{"formula": "TaMoGeSi3", "sg": "Amm2", "case": "(001) in-plane biaxial strain of +1.5%, no out-of-plane cell relaxation", "xc": "GGA-PBEsol", "mean NN distance [Å]": 2.661, "shortest Mo–neighbor distance in the first coordination shell [Å]": 2.679, "longest Mo bond length in the first coordination shell [Å]": 2.694}
{"formula": "HfZrN2", "sg": "C2/m", "case": "uniaxial strain ∥ [001]: +3%, transverse dimensions constant", "xc": "GGA-PBE", "mean NN distance [Å]": 2.287, "shortest N–neighbor distance in the first coordination shell [Å]": 2.277, "longest N bond length in the first coordination shell [Å]": 2.366}